Within HISS + transition-state theory with r2SCAN prefactors, a substitutional H on an O site in amorphous indium gallium oxide (In/Ga = 2/1) (averaged over sites) (remark: a learned potential made the glass; not checked against measurements; in r2SCAN it would probably ionise first at some sites) is found to have an order of magnitude (log10) of the per-second rate of the lowest-barrier hop from H on metal to hydroxyl at 100 °C, charge +1 of -4.9, an order of magnitude (log10) of the per-second rate of the lowest-barrier hop from H on metal to hydroxyl at 250 °C, charge +1 of 0.2 and an order of magnitude (log10) of the per-second rate of the lowest-barrier hop from H on metal to hydroxyl at 400 °C, charge +1 of 3.2.
A platinum atom occupying a zinc lattice site in ordered Mg0.5Zn0.5O [Pmc21] (ordered alloy, at the chemical-potential limit that minimizes the defect formation energy, μ_Pt = 0 eV and μ_Zn = -2.13 eV referenced to the elements) was studied in r2SCAN with HSE06 band edges (remark: the host itself is unstable; the chemical potentials are unsure; an unsure finite-size correction; not checked against measurements), where its defect formation energy at the valence band maximum (q = +3) equals 0.00 eV and its defect formation energy at the valence band maximum (q = +2) equals -0.34 eV.
Within PBEsol ΔSCF on r2SCAN geometries, Mg on In's site next to Mo on In's site in bixbyite In2O3 [Ia-3] (charge +2, on the In site with 6 O at 2.18 Å and the In site with 6 O at 2.13 to 2.23 Å, atom: Mo with 6 O at 1.82 to 2.16 Å, part of the defect) (remark: such values missed their lab check, which had only other elements; less sure, as charge may have moved towards the hole) is found to have a Mo 3d core-level shift with respect to Mo_In in the +3 charge state of -0.35 eV.
Within G0W0@ωB97X-D3(BJ)//ωB97X-D3(BJ), gaseous CH2FCF2 (name: 1,1,2-trifluoroethyl radical) (remark: not checked against measurements) is found to have a binding energy of occupied level 13 counted down from the HOMO, degenerate levels counted once of 20.1 eV, a binding energy of occupied level 14 counted down from the HOMO, degenerate levels counted once of 22.3 eV, a binding energy of occupied level 15 counted down from the HOMO, degenerate levels counted once of 25.6 eV, a binding energy of occupied level 16 counted down from the HOMO, degenerate levels counted once of 38.0 eV, a binding energy of occupied level 17 counted down from the HOMO, degenerate levels counted once of 38.7 eV and a binding energy of occupied level 18 counted down from the HOMO, degenerate levels counted once of 40.1 eV.
Within r2SCAN ΔSCF on r2SCAN+rVV10 geometries, a surface Cu atom (bonded to H and 9 Cu; level with the adsorbate-free surface's top heavy atom; one of 6 alike) beside the adsorbed product of the step SiH3* → SiH2* + H* (earlier: SiH4 dissociates at its bond to H) on bare Cu(111) slab (surface coverage 1.14 nm⁻²) (remark: its lab check passed, but had no case like this; the product may have lower forms) is found to have a Cu 2p3/2 core-level binding energy relative to E_F (calibrated against one experimental peak) of 932.66 eV, a ΔE_B(Cu 2p3/2) relative to the substrate line of -0.14 eV, an initial-state part of BE(Cu 2p3/2) − BE(substrate Cu 2p3/2) of -0.21 eV and a screening component of the substrate-referenced copper 2p3/2 binding-energy shift of 0.07 eV.
Interstitial carbon in ordered Ga0.875Al0.125As [F-43m] (atomically ordered alloy) was studied in r2SCAN with HSE06 band edges (remark: a lower state may be missing), where its highest stable charge state equals 1 e and its lower end of the stable charge-state range equals -1 e.
Within PBEsol on r2SCAN geometries, dissolved Nb in WSi2 [I4/mmm] (Δμ_i ≤ 0 and vacancy E_f ≥ 0 as the only bounds on the rich limits, no limits from other compounds) (remark: the same calculation in r2SCAN missed its lab check; may not be converged with the cell's size; this route is in doubt) is found to have an activation energy for W-vacancy-mediated diffusion at equilibrium under W-rich conditions, referenced to the most stable site of 10.03 eV and an activation energy for W-vacancy-mediated diffusion at equilibrium under Si-rich conditions, referenced to the most stable site of 8.69 eV.
Within r2SCAN meta-GGA, an O atom (bonded to 2 Ga and 1 Zn at 1.86 to 1.92 Å) in a-Ga-Zn-O (cation ratio Ga:Zn = 2:1) (non-defective cell, melt-quench realization 5) (remark: such values missed their lab check; a learned potential made the glass) is found to have an electric quadrupole coupling constant C_Q of the O-17 nucleus of 2.62 MHz and an EFG asymmetry parameter η of 0.62.
Within RPBE//rev-vdW-DF2, the elementary step CH3CH2I* → CH2CH2I* + H* on PF3-covered Mo(110) with 3.6 preadsorbed PF3 per nm² (1.12 nm² surface supercell) (remark: the saddle is mainly another motion than the bond's breaking; further bonds break past the saddle) is found to have an energy barrier for the surface reaction from the adsorbed initial state of 0.50 eV and a reverse E_a relative to isolated adsorbed products of 0.46 eV.
A nitrogen atom occupying a carbon lattice site complexed with a phosphorus atom occupying a carbon lattice site in 4H-SiC (ground-state configuration in each charge state) was studied in DD-r2SCAN (remark: not checked against measurements), where its lowest principal value of the force dipole tensor at defect charge q = 0 (positive when it dilates the crystal) equals 12.4 eV, its intermediate principal elastic dipole component, charge 0 (sign convention: positive = expansive) equals 14.2 eV and its maximum eigenvalue of the elastic dipole tensor P_ij for q = 0 (positive = expansive) equals 20.0 eV.
A C atom (bonded to 2 H and 2 C; one of 2 alike) of intact adsorbed BuSH on clean (101)-oriented anatase-type TiO2 surface (surface coverage 0.86 nm⁻²) was studied in PBEsol ΔSCF on r2SCAN+rVV10 geometries (remark: its lab check passed, but had no case like this), where its E_B(C 1s) (adsorbate-free surface E_vac = 0, calibrated to one experimental line) equals 290.19 eV.
Aluminum-vacancy-assisted migration of aluminum-site yttrium in theta-Al2O3 (path: the lowest for long-range travel along one line, charge -3) was studied in DFT (PBEsol) (remark: a rival form or path lies close; not checked against measurements), where its volume of migration, defined as +∂E_m/∂p equals 2.0 Å³, its biaxial strain sensitivity of the activation energy for migration, (001) plane, tension positive equals -34 meV/% and its strain coefficient of the migration energy under uniaxial tension along [100] equals 231 meV/%.
An O atom (in C3H8O2V; bonded to V) of the adsorbed product of the step O-VO(OiPr)2* → O-VHO(OiPr)* + Me2C=O (earlier: VO(OiPr)3 binds at O-H and loses OiPr as iPrOH) on silanol-terminated SiO2 (α-cristobalite, (101) face) with 4.9 single ≡Si–OH sites per nm² (surface coverage 0.61 nm⁻²) was studied in HSE06 ΔSCF on r2SCAN+rVV10 geometries (remark: not checked against measurements; the product may have lower forms), where its core-level O 1s binding-energy shift (relative to O bonded to V in gaseous VO(OiPr)3) equals 0.46 eV.
Within HSE06 hybrid DFT, F on O's site next to Sr on Hf's site in HfZrO4 [Pc] (polar orthorhombic phase, Hf and Zr in alternate (001) planes, charge 0, spin 1/2, on the O site with 2 Hf and 1 Zr at a mean 2.11 Å, about C1 symmetry, nucleus: O with 2 Hf at 2.12 to 2.19 Å, 1 O at 2.26 Å and 1 Zr at 2.26 Å, with the most spin) (remark: this charge is never the stable one; the defect's images may have set the spin's place) is found to have a l = 1 component of the spin population in the atom's PAW sphere of 0.434 electrons.
Within HSE06 hybrid DFT, Er on Cd's site in zinc-blende CdTe [F-43m] (remark: this method missed its lab check) is found to have a highest stable charge state of 1 e and a lower end of the stable charge-state range of 0.00 e.
Within DD-RSH-CAM, an arsenic atom occupying a gallium lattice site in ordered Ga0.25Al0.75P [P-43m] (atomically ordered alloy) is found to have a highest stable charge state of 2 e and a lower end of the stable charge-state range of 0.00 e.
Within HSE06 hybrid DFT, N_O-F complex near the a-HfO2/a-In2O3 interface (at a depth of 2.3 Å in amorphous In2O3 from interface 1) (remark: one site in one model; its depth differs with its charge; this method missed its lab check) is found to have an isotropic hyperfine coupling constant A_iso of the 14N nucleus with the most spin density, charge state +5 of 135.7 MHz.
Within DD-r2SCAN, a chromium atom occupying a lanthanum lattice site in hexagonal La2O3 (M_tot = 1 μ_B at q = +2, M_tot = 2 μ_B at q = +1) (remark: the host also self-traps holes; such values missed their lab check) is found to have a vertical emission energy for radiative hole capture at charge state +1 of 0.27 eV and a Franck-Condon photoionization energy for hole release from charge +2 of 2.82 eV.
Within HSE06 hybrid DFT, an aluminum atom occupying a hafnium lattice site complexed with an aluminum atom occupying a hafnium lattice site in m-HfO2 (ground-state configuration in each charge state) (remark: not checked against measurements) is found to have a charge-state -2 relaxation volume, Fermi level pinned to the valence band edge of -5.9 Å³, a ΔV_rel (q = -2, E_F = E_C) of -6.0 Å³, a gradient of formation energy against tensile biaxial strain, (001) plane, charge -2, p-type limit (E_F at VBM) of 221 meV/% and a strain sensitivity of the charged-state formation energy at the VBM, q = -2, uniaxial tensile stress along [100], signed per unit tensile strain of -19 meV/%.
Within r2SCAN meta-GGA, an O atom (neighbours Ga at 1.87 Å (which has 5 O), Ga at 1.89 Å (5 O), In at 2.14 Å (6 O); 2.59 Å from the defect) at an O vacancy holding one H (charge -1; as H on metal; the missing O was bonded to 2 Ga; nearest metals Ga at 1.9 Å, Ga at 2.3 Å, Zn at 2.6 Å, Ga at 2.9 Å and Zn at 3.0 Å) in a-InGaZnO (In:Ga:Zn = 1:4:1) (remark: such values missed their lab check; a learned potential made the glass; metals trap two of the electrons, and in HSE06 such forms are almost never as stable as charge +1) is found to have an electric quadrupole coupling constant C_Q of the O-17 nucleus of 3.88 MHz and an EFG asymmetry parameter η of 0.61.
Within HSE06 on r2SCAN geometries, a Zn atom (bonded to 3 O and 1 H; to 4 O without the defect; 1.94 Å from the defect) at an O vacancy holding one H (charge +1; as H on metal; the missing O was bonded to 1 Ga and 3 Zn; nearest metals Ga at 1.8 Å, Zn at 2.0 Å, Zn at 2.3 Å, Zn at 3.1 Å and Ga at 3.4 Å) in a-Ga-Zn-O (cation ratio Ga:Zn = 1:2) (remark: such values missed their lab check; a learned potential made the glass; includes a lasting rearrangement of the glass) is found to have a zinc-67 quadrupolar coupling C_Q of 38.4 MHz.
Within DD-r2SCAN, a carbon atom occupying an oxygen lattice site in cassiterite (SnO2) (M_tot = 1 μ_B at q = +3, M_tot = 0 μ_B at q = +2) (remark: it has rearranged away from the named sites; the same atoms are lower as another defect; one vibration describes it poorly; from an extrapolated curve; such values missed their lab check) is found to have an electron–phonon coupling strength (Huang–Rhys factor) in charge state +2, from the geometry of charge state +3 of 78.
Within r2SCAN-D4/SMD//B3LYP-D4, the Si-N cleavage reaction in silicon nitride wet etching by aqueous OH⁻ (model cluster Si(OH)3-NHSiH3) (extra explicit waters: 2, etchant: 1 M, mechanism: associative) (remark: this method missed its lab check) is found to have a ΔG of the reactant complex vs. separated reactants (25 °C) of -23.5 kJ mol⁻¹, a ΔG_TS1 relative to the sum of the isolated reactants (Si–O bond making, T = 25 °C) of 27.6 kJ mol⁻¹, a ΔG(INT1, adduct) at 25 °C relative to separated reactants of 2.4 kJ mol⁻¹, a Gibbs free energy change from the isolated reactants to the second transition state (hydrogen transfer) at 25 °C of 24.9 kJ mol⁻¹, a Gibbs free energy change from the separated reactants to the second intermediate, an adduct, at 25 °C of 26.7 kJ mol⁻¹ and a relative free energy of the product complex (PC) at 25 °C, with the sum of the isolated reactants set to zero of -50.5 kJ mol⁻¹.
One impact of a neutral 50 eV Ar atom on (100) face of Si0.5Ge0.5 with a dimer reconstruction of 2×1 periodicity and one chemisorbed chlorine per dimer atom (incident at 75° from the normal, on a line that passes 1.85 Å from Cl 1.9 Å above the top and 1.08 Å from Cl 2.0 Å above the top, slab at 0 K) was studied in r2SCAN molecular dynamics (remark: not checked against measurements; one trajectory, not a mean), where its number of substrate bonds left broken equals 0.00.
the elementary step Co(PF3)2* → Co(PF3)* + PF3* on CoSi2(110) with mixed Co/Si termination was studied in rev-vdW-DF2 (remark: this method missed its lab check), where its energy barrier for the surface reaction from the adsorbed initial state equals 0.39 eV.
Within r2SCAN meta-GGA, Ge on As's site at the Ga core of the 30° Shockley partial in GaAs [F-43m] (Burgers vector 1/6⟨112⟩, line along ⟨110⟩, glide plane (111), core structure: glide set, with its core atoms paired along the line, one defect per 16.0 Å of line) (remark: this method missed its lab check in Si; includes the potential of a charged line, which depends on the cell) is found to have a binding energy to the dislocation in charge state -1 (positive = attractive) of 0.06 eV.
Within r2SCAN ΔSCF, a W atom (bonded to 2 O at 2.08 to 2.11 Å and 8 W at 2.74 to 3.40 Å; 2.4 Å from the defect's centre; in the electrode's outer plane that the polarization points towards) at an O vacancy (2.1 Å into the orthorhombic Hf0.5Zr0.5O2 from the electrode's outer plane that the polarization points towards) in a stack of orthorhombic-phase Hf0.5Zr0.5O2 layer contacted on both sides by W(001), with oxygen added at 6.0 atoms nm⁻² (remark: atoms' shifts narrowly missed their lab check; one small model of the interface; the stack has a lower, rebuilt form) is found to have a W 4f7/2 BE (vs. E_F, calibrated to one measured line) of 31.39 eV and a W 4f XPS chemical shift from the mean line of the electrode interior in the defect-free stack of 0.41 eV.
Interstitial ruthenium in Ni2Si [Pnma] was studied in r2SCAN meta-GGA (remark: not checked against measurements; it pushes an atom of Ni off its site), where its solution energy of Ru relative to bulk Ru equals 3.13 eV.
An aluminum atom occupying a silicon lattice site complexed with interstitial hydrogen in HfSiO4 [I41/amd] (charge +1, spin 1/2, about C1 symmetry, nucleus: Al with 4 O at 1.68 to 1.81 Å, part of the defect, 1.81 Å from the atom with the most spin) was studied in DD-PBE0 on HSE06 geometries (remark: the isotropic part lacks core polarization), where its ²⁷Al Fermi contact coupling A_iso equals -20.9 MHz and its axial part b of the aluminum-27 hyperfine interaction (A∥ = A_iso + 2b) equals 1.48 MHz.
A Ga atom (bonded to 5 O; to 4 O without the defect; 2.72 Å from the defect) at interstitial H (charge -1; as a hydroxyl; nearest metals Ga at 2.4 Å, Ga at 2.5 Å, Ga at 2.5 Å, Ga at 2.7 Å and Ga at 2.8 Å) in a-In-Ga-O (cation ratio In:Ga = 1:5) was studied in LAK on r2SCAN geometries (remark: such values missed their lab check; a learned potential made the glass; metals trap two of the electrons, and in HSE06 such forms are almost never as stable as charge +1; the sign means little, as η is near 1), where its C_Q (e²qQ/h) of ⁷¹Ga equals -16.6 MHz.
One Ne atom in non-crystalline Ta2O5 (min.-energy site, 1 cell, d(center–nearest atom) = 2.6 Å in pristine glass, min. contact d(Ne···O) = 2.66 Å) was studied in rev-vdW-DF2 on r2SCAN+rVV10 geometries (remark: not checked against measurements; a learned potential made the glass), where its incorporation energy E_inc (free-gas reference, negative means bound) equals 0.00 eV.
polar orthorhombic (Pca21) ZrO2 with Zn on 3.12% of the cation sites and compensating vacancies on 1.56% of the O sites ((001) film at -2% biaxial strain, one quasi-random Zr31ZnO63 cell, uniform polarization reversal through the tetragonal structure) was studied in DFT-LDA (remark: the same calculation in r2SCAN+rVV10 missed its lab check; real films switch at far lower fields), where its intrinsic E_c from the steepest slope of the path (forward) equals 9.1 MV/cm and its ideal coercive field from the steepest point of the switching energy profile, backward equals 9.5 MV/cm.